DFT results

LiMn₃O₆ (Immm) by DFT (r2SCAN) => volume 9.1 Å³/atom
AlSeCl (Pnma) by r2SCAN+rVV10 => volume 25.7 Å³/atom